The (11-20) surface plane of CrRbF6 (R-3) (slab thickness = 11.3 Å) was studied in DFT-PBEsol, where its specific surface energy equals 0.08 J m⁻². The (100) surface plane of TiBa2Se4 (I4/mmm) (slab thickness = 4.9 Å) was studied in DFT-PBEsol, where its specific surface energy equals 0.33 J m⁻². The (100) surface plane of Ni2Nb (Cmcm) (slab thickness = 7.8 Å) was studied in HSEsol (remark: doubtful: it includes the strain energy of another functional's geometry), where its specific surface energy equals 2.89 J m⁻². The (110) surface plane of InLaMgSr (F-43m) (slab thickness = 14.0 Å) was studied in r²SCAN+rVV10, where its specific surface energy equals 0.77 J m⁻². Within MACE-MPA-0 (machine-learned potential), the (100) surface of Cd5STe4 (I-4m2) (6.8 Å film) is found to have a specific surface energy of 0.20 J m⁻². Within DFT (LDA), the (11-20) surface plane of KClF2 (R-3m) (slab thickness = 13.0 Å) (remark: doubtful: it includes the strain energy of another functional's geometry) is found to have a specific surface energy of 0.19 J m⁻². Within DFT-PBEsol, the (100) surface plane of Cu2AgNi (I4/mmm) (slab thickness = 3.7 Å) is found to have a specific surface energy of 1.59 J m⁻². Within MACE-MPA-0 (machine-learned potential), the (11-20) surface plane of U2SbN2 (P-3m1) (slab thickness = 3.8 Å) is found to have a specific surface energy of 0.98 J m⁻². The (001) surface plane of NiTi2As (P21/m) (slab thickness = 13.1 Å) was studied in DFT-PBEsol, where its specific surface energy equals 2.03 J m⁻². Within HISS, the (010) surface plane of Ga4CoIrSc2 (Amm2) (slab thickness = 10.2 Å) (remark: doubtful: it includes the strain energy of another functional's geometry) is found to have a specific surface energy of 1.84 J m⁻². The (001) surface plane of Ni2TiHf2 (Immm) (slab thickness = 8.4 Å) was studied in DFT-PBEsol, where its specific surface energy equals 2.30 J m⁻². The (110) surface of Pd4CuAl3 (P4/mmm) (6.4 Å film) was studied in r²SCAN+SOC (remark: doubtful: it includes the strain energy of another functional's geometry), where its specific surface energy equals 1.40 J m⁻². The (001) surface plane of Bi2Ba5O2 (C2/m) (slab thickness = 15.5 Å) was studied in DFT-PBEsol, where its specific surface energy equals 0.45 J m⁻². The (110) surface of YZrCo2 (P4/mmm) (6.8 Å film) was studied in DFT-r2SCAN (remark: doubtful: it includes the strain energy of another functional's geometry), where its specific surface energy equals 1.66 J m⁻². Within DFT-PBEsol, the (100) surface plane of Au2RhY (I4/mmm) (slab thickness = 4.0 Å) is found to have a specific surface energy of 1.54 J m⁻². The (100) surface plane of SnAlZn2Ba (I4mm) (slab thickness = 6.9 Å) was studied in DFT-PBEsol, where its specific surface energy equals 0.84 J m⁻². The (100) surface plane of Ag5Pd (Cmmm) (slab thickness = 6.1 Å) was studied in vdW-DF2 (remark: doubtful: it includes the strain energy of another functional's geometry), where its specific surface energy equals 0.66 J m⁻². Within DFT (LDA), the (110) surface plane of Au4RhY5 (P4/mmm) (slab thickness = 9.9 Å) (remark: doubtful: it includes the strain energy of another functional's geometry) is found to have a specific surface energy of 1.37 J m⁻². Within DFT (LDA), the (110) surface plane of anatase (TiO2) (slab thickness = 6.7 Å) is found to have a specific surface energy of 1.67 J m⁻². Measurements on TiO2 (anatase, I41/amd) find a mean surface energy of 0.7 J/m². Within vdW-DF2, the (110) surface plane of ZnNb2Hf2 (I4/mmm) (slab thickness = 4.7 Å) (remark: doubtful: it includes the strain energy of another functional's geometry) is found to have a specific surface energy of 1.70 J m⁻². The (11-20) surface plane of NiCo2Fe3 (P3m1) (slab thickness = 4.9 Å) was studied in DFT-HSE06 (remark: not the ground state; doubtful: it includes the strain energy of another functional's geometry), where its specific surface energy equals 1.64 J m⁻². Within DFT-HSE06, the (10-10) surface of Mg2PdGa3 (P63/mmc) (13.6 Å film) (remark: doubtful: it includes the strain energy of another functional's geometry) is found to have a specific surface energy of 0.68 J m⁻². The (100) surface of CoVO4 (C2/m) (16.6 Å film) was studied in BEEF-vdW (remark: doubtful: it includes the strain energy of another functional's geometry), where its specific surface energy equals 0.88 J m⁻². The (010) surface plane of GaAgSr2 (Amm2) (slab thickness = 4.5 Å) was studied in DFT-r2SCAN, where its specific surface energy equals 0.57 J m⁻².